DFT results

1. BaAgScS3 (P21/m), holes: HSE06 + SOC Seebeck coefficient at 600 K (doping 1e+18 per cm³) 599 μV/K, Seebeck coefficient at 600 K (doping 1e+19 per cm³) 402 μV/K, Seebeck coefficient at 600 K (doping 1e+20 per cm³) 212 μV/K, Seebeck coefficient at 600 K (doping 1e+21 per cm³) 52 μV/K
2. monoclinic In<sub>2</sub>Te<sub>5</sub> (C2/m), electrons in the conduction band: r2SCAN + SOC (remark: The undoped crystal's own electrons and holes change the coefficient by 10 μV/K or more up to 10¹⁸ per cm³ at 900 K, and the second set's often at heavier doping and lower temperature too. Those values hang on the gap, and on giving electrons and holes the same relaxation time. r2SCAN usually makes a gap too narrow. HSE06 gives these bands a gap of 1.07 eV) Seebeck coefficient at 600 K (doping 1e+18 per cm³) -512 μV/K, Seebeck coefficient at 600 K (doping 1e+19 per cm³) -320 μV/K, Seebeck coefficient at 600 K (doping 1e+20 per cm³) -158 μV/K, Seebeck coefficient at 600 K (doping 1e+21 per cm³) -55 μV/K